{"formula": "germanium disulphide-II", "xc": "GGA-PBEsol", "calculated band gap [eV]": 2.31, "measured": "GeS2 (amorphous): optical gap 3.15 eV"}
{"formula": "Ge₂Si₃", "sg": "Cm", "case": "-2% biaxial strain in the (010) plane", "xc": "GGA-PBEsol", "remark": "doubtful: the gap is so narrow that the bands may be crossed or inverted", "calculated band gap [eV]": 0.09}
{"formula": "AlGa₇PAs₇", "sg": "Cm", "xc": "HSE06@PBE", "calculated band gap [eV]": 1.13}
{"formula": "Al₃As₂Sb", "sg": "Cm", "xc": "HSE", "calculated band gap [eV]": 1.68}
{"formula": "WVO₄", "sg": "Cmmm", "xc": "LDA", "calculated band gap [eV]": 0.00}
{"formula": "Mg4Sn3SiAs8", "sg": "P3m1", "xc": "HSE", "calculated band gap [eV]": 0.00}
{"formula": "Sc₂BN₃", "sg": "P3m1", "xc": "B3LYP", "calculated band gap [eV]": 3.33}
{"formula": "gallium mononitride", "case": "nanosheet", "xc": "HSE06@PBE", "calculated band gap [eV]": 3.57}
{"formula": "BeY₂As₂Te", "sg": "P6̄m2", "xc": "r²SCAN", "calculated band gap [eV]": 1.22}
{"formula": "W₃MoSe₁₂", "sg": "P4", "case": "at 2 GPa", "xc": "PBE0@PBE", "calculated band gap [eV]": 1.37}
{"formula": "Pt₂Te₂SeS", "sg": "Pm", "xc": "GGA-PBE", "calculated band gap [eV]": 0.00}
{"formula": "NaH₂As₃O₉", "sg": "P1̄", "xc": "HSE06@PBE", "calculated band gap [eV]": 4.97}
{"formula": "carbon", "sg": "Fd3̄m", "case": "-2% biaxial strain in the (001) plane", "xc": "HSE06@PBE", "calculated band gap [eV]": 5.03, "measured": "unstrained C (diamond, Fd-3m): band gap 5.5 eV (300 K)"}
{"formula": "CdZnF₄", "sg": "Cmmm", "case": "-1% uniaxial strain along [100]", "xc": "HSE06@PBE", "calculated band gap [eV]": 5.30}
{"formula": "CdSiSe2", "sg": "P-6m2", "case": "-3% uniaxial strain along [0001]", "xc": "GGA-PBEsol", "calculated band gap [eV]": 0.00}
{"formula": "CoPtNi2Si4", "sg": "Pm", "case": "+2% biaxial strain in the (010) plane", "xc": "GGA-PBE", "calculated band gap [eV]": 0.00}
{"formula": "NiCuIn₂", "sg": "C2/m", "xc": "LDA", "calculated band gap [eV]": 0.00}
{"formula": "WMoN₂", "sg": "Pmm2", "case": "+2.25% shear strain between [010] and [100]", "xc": "LAK", "calculated band gap [eV]": 0.00}
{"formula": "Pd₆GeSi₂", "sg": "P6̄2m", "case": "+3% biaxial strain in the (0001) plane, other dimensions held", "xc": "GGA-PBE", "calculated band gap [eV]": 0.00}
{"formula": "PbSnTe2", "sg": "P4/mmm", "case": "+1.5% uniaxial strain along [100], other dimensions held", "xc": "LDA", "calculated band gap [eV]": 0.00}
{"formula": "MoReTe₄", "sg": "P6̄m2", "case": "at 3 GPa", "xc": "HSEsol", "calculated band gap [eV]": 0.00}
{"formula": "Cd₂PI", "sg": "R3m", "case": "-1% biaxial strain in the (0001) plane", "xc": "PBE+D3(BJ)", "remark": "doubtful: the gap is so narrow that the bands may be crossed or inverted", "calculated band gap [eV]": 0.11}
{"formula": "Sb₂SeTe₂", "case": "nanosheet", "xc": "GGA-PBEsol", "calculated band gap [eV]": 0.65}
{"formula": "KCuO", "sg": "P4/mmm", "xc": "HSE", "calculated band gap [eV]": 2.19}
{"formula": "aluminum monophosphide", "sg": "P6₃mc", "case": "on the lattice of AlAs", "xc": "r2SCAN+D4", "calculated band gap [eV]": 2.37, "measured": "unstrained AlP (F-43m): band gap 2.45 eV (300 K, indirect)"}
{"formula": "CsCl-type LaHg", "sg": "Pm3̄m", "case": "+3% biaxial strain in the (001) plane, other dimensions held", "xc": "r2SCAN+D4", "calculated band gap [eV]": 0.00}
{"formula": "PdLiAl₄", "sg": "R3̄m", "case": "at 7.5 GPa", "xc": "GGA-PBE", "calculated band gap [eV]": 0.00}
{"formula": "GeSi2N4", "sg": "Pm", "case": "+1% uniaxial strain along [100]", "xc": "HSE06@PBE", "calculated band gap [eV]": 4.96}
{"formula": "HfZrGe2O8", "sg": "C222", "xc": "AM05", "calculated band gap [eV]": 2.90}
{"formula": "YScAl₂N₄", "sg": "Pmm2", "xc": "GGA-PBE", "calculated band gap [eV]": 0.83}
{"formula": "Cd₃SeTe₂", "sg": "P3m1", "case": "P3m1 order with 33% unlike pairs", "xc": "GGA-PBE", "calculated band gap [eV]": 0.20}
{"formula": "Ta₇WCN₅", "sg": "Amm2", "xc": "HSE03", "calculated band gap [eV]": 0.00}